Computed values

r2SCAN+rVV10 gives rhombohedral MgIn2Te4 in No. 166 a vibrational free energy (50 K) of 20 meV/atom, a vibrational free energy (100 K) of 12 meV/atom, a vibrational free energy (200 K) of -17 meV/atom, a vibrational free energy (298 K) of -58 meV/atom, a vibrational free energy (600 K) of -227 meV/atom and a vibrational free energy (1000 K) of -511 meV/atom.

DFT-r2SCAN gives tetragonal BaFe2As2 in No. 139 a vibrational free energy (50 K) of 28 meV/atom, a vibrational free energy (100 K) of 23 meV/atom, a vibrational free energy (200 K) of 2 meV/atom, a vibrational free energy (298 K) of -31 meV/atom, a vibrational free energy (600 K) of -174 meV/atom and a vibrational free energy (1000 K) of -423 meV/atom.

r2SCAN+rVV10 predicts that RbCaAs in P4/nmm has a vibrational free energy (50 K) of 21 meV/atom, a vibrational free energy (100 K) of 14 meV/atom, a vibrational free energy (200 K) of -14 meV/atom, a vibrational free energy (298 K) of -54 meV/atom, a vibrational free energy (600 K) of -218 meV/atom and a vibrational free energy (1000 K) of -497 meV/atom.

DFT-r2SCAN predicts that pyrite PtN2 has a vibrational free energy (50 K) of 100 meV/atom, a vibrational free energy (100 K) of 100 meV/atom, a vibrational free energy (200 K) of 95 meV/atom, a vibrational free energy (298 K) of 85 meV/atom, a vibrational free energy (600 K) of 26 meV/atom and a vibrational free energy (1000 K) of -103 meV/atom.

DFT-r2SCAN gives tetragonal Cs2CaF4 in No. 139 a vibrational free energy (50 K) of 30 meV/atom, a vibrational free energy (100 K) of 25 meV/atom, a vibrational free energy (200 K) of 2 meV/atom, a vibrational free energy (298 K) of -31 meV/atom, a vibrational free energy (600 K) of -176 meV/atom and a vibrational free energy (1000 K) of -427 meV/atom.

r2SCAN+rVV10 predicts that alpha-BeI2 in Ibam has a vibrational free energy (50 K) of 33 meV/atom, a vibrational free energy (100 K) of 25 meV/atom, a vibrational free energy (200 K) of -1 meV/atom, a vibrational free energy (298 K) of -38 meV/atom, a vibrational free energy (600 K) of -192 meV/atom and a vibrational free energy (1000 K) of -454 meV/atom.

DFT-r2SCAN gives trigonal Rb2HfF6 in No. 164 a vibrational free energy (50 K) of 38 meV/atom, a vibrational free energy (100 K) of 33 meV/atom, a vibrational free energy (200 K) of 12 meV/atom, a vibrational free energy (298 K) of -19 meV/atom, a vibrational free energy (600 K) of -155 meV/atom and a vibrational free energy (1000 K) of -393 meV/atom.

DFT-r2SCAN predicts that trigonal MgRu2O6 in No. 150 has a vibrational free energy (50 K) of 75 meV/atom, a vibrational free energy (100 K) of 74 meV/atom, a vibrational free energy (200 K) of 69 meV/atom, a vibrational free energy (298 K) of 57 meV/atom, a vibrational free energy (600 K) of -14 meV/atom and a vibrational free energy (1000 K) of -162 meV/atom.